Formula	Symmetry	System	Functional	Remark	Result
Al₀.₇₅Sc₀.₂₅N (wurtzite), Y content 8.33% of cation sites	-	(0001) film at 0% biaxial strain, one quasi-random Al32Sc12Y4N48 cell, lowest unconstrained path found for polarization reversal in 48 formula units	HSE06 on r2SCAN+rVV10 geometries	-	calculated band gap (at the transition state) 4.3 eV
cyclo[C(CH₂CH₃)CH₂CH₂CH₂CH₂CH]* → cyclo[C(CH₂CH₃)CH₂CH₂CH₂CHCH]* + H* on Ru(101̄5)	-	-	rev-vdW-DF2	not checked against measurements	reaction energy (each species adsorbed separately) -0.66 eV
beta-Ga2O3	C2/m	Cr on Ga's site, on the Ga site with 6 O neighbours at a mean 2.00 Å, net spin 1 μB at charge +2 and 2 μB at charge +1, in a metastable form at charge +2	r2SCAN	may be a broken-symmetry spin state; one charge would lose its carrier to a band; such energies were too low in their lab check	vertical emission energy if radiative (electron capture at charge +2) 2.55 eV
bare amorphous InGaZnO4	-	surface Ga atom (bonded to 4 O, and to Cl of the adsorbate; 1.8 Å below the adsorbate-free surface's top heavy atom) beside intact adsorbed SiHCl3, coverage 0.86 per nm²	HSE06 ΔSCF on r2SCAN+rVV10 geometries	its lab check passed, but had no case like this; one small patch, and a learned potential made the glass; partly dissociated, with a bond stretched by over 18%; at best metastable, as a reacted form is lower	core-level Ga 2p3/2 binding-energy shift (relative to the substrate's own line) 0.10 eV
PO(OMe)3 adsorbed on hydroxylated α-Al2O3(0001), with 15.3 bridging OH per nm²	-	coverage 0.73 per nm², intact	HSE06-D3//r2SCAN+rVV10	not checked against measurements	adsorption energy (negative if bound) -0.90 eV
polar Pca2₁ HfO₂ containing Al on 6.25% of cation sites together with compensating O-site vacancies on 1.56% of O sites	-	(001) film at -2% biaxial strain, one quasi-random Hf30Al2O63 cell, uniform polarization reversal with the polar and spacer layers swapping roles	r2SCAN	not checked against measurements	energy of the reversed state relative to the start, with the dopants left in place 30.0 meV per formula unit; spontaneous polarization (half the charge switched along c) 49.7 μC/cm²
added Al atom in a-Ni₅₀Zr₅₀	-	relaxed from the largest voids, mean over sites	PBEsol on r2SCAN geometries	the same calculation in r2SCAN missed its lab check; a learned potential made the glass; single hops understate the barrier to diffusion	barrier of the easiest single hop 1.02 eV
aqueous-phase oxidation of the silicon–hydrogen bond in Si(OH)F₂-H by peroxyacetic acid	-	3 further explicit waters, etchant at 1 mol/L, multistep oxidation	r2SCAN-D4/SMD//B3LYP-D4	this method missed its lab check; the change with temperature is unreliable	log10 of the Eyring rate per bond in s⁻¹ (80 °C, 1 mol/L of etchant) 4.3
Mg-Ti co-doped wurtzite GaN with 12.5% Mg and 12.5% Ti on the cation sites	-	stress-free, one quasi-random Ga36Mg6Ti6N48 cell, single domain	PBEsol	not checked against measurements	elastic constant C11 297 GPa; elastic constant C12 128 GPa; elastic constant C13 104 GPa; elastic constant C33 292 GPa; elastic constant C44 78 GPa
H-saturated 4H-SiC(0001̄)	-	reaction SiH2(g) + H* → SiH3* (insertion in a surface bond) at a surface C atom, 0.98 nm² cell	transition-state theory on RPBE//r2SCAN+rVV10	not checked against measurements; a structure isn't fully relaxed	log10 of the rate of crossing the barrier in s⁻¹ (from the gas at 1 Torr, per free site, 1100 °C) 0.5; log10 of the rate of crossing the barrier in s⁻¹ (from the gas at 1 Torr, per free site, 1350 °C) 1.0; log10 of the rate of crossing the barrier in s⁻¹ (from the gas at 1 Torr, per free site, 1600 °C) 1.3
amorphous SiO2 with 4.1 OH per nm²	-	Hf(NO3)4 adsorbed on a full inhibitor layer of bis(dimethylamino)dimethylsilane (bound by SiMe2(NMe2)2 + H* → SiC4H12N* + C2H7N; 2.1 per nm²), 1.45 nm² cell, gas at 10 Pa	transition-state theory on r2SCAN+rVV10	not checked against measurements; one patch of a glass that a learned potential made; the slab has a lower form; with estimated vibrations	log10 of the equilibrium fractional coverage by the intact molecule, ignoring reactions (250 °C) -9.4
Σ3 (112)[1-10] symmetric tilt grain boundary in bcc Mo	-	pulled along its normal at 0 K with the lateral lattice held, 20-site bicrystal 2.7 Å across at its narrowest with boundaries 13 Å apart, 450 eV cutoff, strain counted from the clean bicrystal's length, tension positive	r2SCAN	not fully relaxed	normal stress (at 22.5% strain) 27.0 GPa; normal stress (at 24% strain) 28.1 GPa
organosilicate glass (SiCOH) with CH3/Si = 1 (Si₂₂C₂₂O₃₃H₆₆ model)	-	one CO2 molecule, at one cell's bottleneck, centred 1.13 Å from the nearest atom of the undisturbed glass, closest contact O to H 2.30 Å	r2SCAN on r2SCAN+rVV10 geometries	not checked against measurements; the glass is a bond-switching model	barrier to permeation (highest point of the easiest path through the glass, relative to the free gas) 0.71 eV; barrier to diffusion (highest point of the easiest path through the glass, relative to the lowest site) 0.77 eV
monoclinic hafnium(IV) oxide	#14	complex formed by O-site N and Hf-site Si, charge -1, on the O site with 4 Hf at 2.14 to 2.25 Å	r2SCAN	such values missed their lab check	initial-state O 1s binding-energy shift from the perfect crystal (one atom 3.1 Å from the defect's centre, the higher in value of 2 sorts there) -0.14 eV; initial-state O 1s binding-energy shift from the perfect crystal (one atom 3.4 Å from the defect's centre) -0.16 eV; initial-state O 1s binding-energy shift from the perfect crystal (one atom 3.6 Å from the defect's centre) -0.35 eV; initial-state O 1s binding-energy shift from the perfect crystal (one atom 3.9 Å from the defect's centre) -0.23 eV; initial-state O 1s binding-energy shift from the perfect crystal (one atom 4.7 Å from the defect's centre) -0.43 eV; initial-state O 1s binding-energy shift from the perfect crystal (one atom 5.0 Å from the defect's centre) -0.40 eV
SiHF₃* on Si-terminated t-MoSi₂(112)	-	-	r2SCAN+rVV10//rev-vdW-DF2	the same calculation in rev-vdW-DF2 missed its lab check on binding energies	harmonic free energy of adsorption at 10 Pa (200 °C) 0.83 eV; harmonic free energy of adsorption at 10 Pa (300 °C) 1.04 eV; harmonic free energy of adsorption at 10 Pa (400 °C) 1.25 eV
gaseous [Cd(OMe)2]2	-	-	PBE0-D3(BJ)	-	shortest Cd-O distance (centre to ligand) 1.992 Å; longest Cd-O distance (centre to ligand) 2.171 Å; intrinsic atomic orbital charge on the central Cd 1.45 e; Bader charge on the central Cd 1.26 e; distance between the two central atoms 3.341 Å